Simulation summary

Compound; Symmetry; Functional; Wavelength of the reflectance dip [nm]; dip reflectance [%]
La2MgZrO; P4/mmm; r²SCAN; 700; 52
ordered RuGa0.2Al0.8; P4/mmm; r²SCAN; 550; 22
MgAu2Ge; P21/m; r²SCAN; 670; 63
CsCl-type SmCd; -; r²SCAN; 430; 44
Ca5Al2Sn5; C2/m; r²SCAN; 650; 52
Ti4MoCo3; P4/mmm; r²SCAN; 600; 52
YMg2Ge; P4/mmm; r²SCAN; 740; 50
La3PtAg2; Cmmm; r²SCAN; 600; 48
SrLa4Sb5; Immm; r2SCAN+rVV10; 530; 29
Cu2IrO6; Pnnm; r²SCAN; 720; 51
ZrRhIrZn; F-43m; r²SCAN; 440; 36
VCu2; I4/mmm; r²SCAN; 510; 51
RbPdSe; C2/m; r2SCAN+rVV10; 480; 12
Tm2Zn17; R-3m; r²SCAN; 600; 58
Sc4GeCSb; Cmcm; r²SCAN; 740; 39
LaPd8Cu4; I4/mmm; r²SCAN; 480; 51
YScPt4Al2; P-6m2; r²SCAN; 480; 40
ScMg; P4/nmm; r²SCAN; 450; 54
Y2AuAl; P4/mmm; r²SCAN; 440; 48
CaSc2Se3; Immm; r²SCAN; 540; 6
Ca4AlSn3; Pmm2; r²SCAN; 400; 43
AuSb2S2; P2_1/m; r2SCAN+rVV10; 600; 38
Mg5Ag6Ga; Immm; r²SCAN; 700; 64
ScZrCuZn; F-43m; r²SCAN; 460; 38
Sc5Pt3; P63/mcm; r²SCAN; 390; 35
KCd2Zn2P3; R-3m; r²SCAN; 620; 31
Sr3Ge2Si2; Immm; r²SCAN; 650; 26
IrIn3F; Cmmm; r2SCAN+rVV10; 590; 11
K2Ag; P6/mmm; r²SCAN; 720; 37
CaLa2ZnN; P4/mmm; r2SCAN+rVV10; 620; 45
ZrNbAu; P4/nmm; r²SCAN; 600; 50
SrMgAu2Al2; P-3m1; r²SCAN; 510; 46